Computed values

Hg2SeS (Cmmm) by r2SCANh => energy of mixing ΔE<sub>mix</sub> (reference states: HgS and HgSe, both in space group P42/mnm) 4.318 meV/atom